Calculated properties

* galena (PbS), (001) surface, 18.1 Å film: PBE CBM depth below vacuum 3.34 eV; vs experiment: PbS (Fm-3m): electron affinity = 4.6 eV (300 K)
* pyrite-type P2Pt, (001) surface, 11.4 Å film: HSE06@PBE (remark: doubtful: the step to a band edge, which was taken from another method's bands, may not hold here) ionization energy 5.64 eV
* BiSi15 (P-1, no. 2), close pair: SCAN (remark: doubtful: it includes the strain energy of another functional's geometry) binding energy Eb of the defect pair (negative for attraction) 0.008 eV
* Al2NP (R3m, no. 160), (11-20) surface, 8.6 Å film: PBE (remark: doubtful: it includes the strain energy of another functional's geometry) surface energy σ 0.43 J/m^2
* MnNbO4 (Cmmm, no. 65): PBE (remark: not the ground state) lattice constant a 6.550 Å, lattice parameter b 7.139 Å, lattice parameter c 2.987 Å
* FeAsS (P21/c), Sn substituting for As, 1 in 12: r2SCAN (remark: doubtful) net spin magnetisation per cell 1 μB
* ordered WS1.5Se0.5 (Cm, no. 8), 2D sheet, 1 layer: PBE orientationally averaged effective hole mass (harmonic average) 0.427 m_e
* tetragonal SiS2 (I-42d), (110) surface, 6.0 Å film: PBE avg. NN distance rNN 2.057 Å, film thickness (nucleus to nucleus) 5.991 Å, smallest interatomic separation 1.952 Å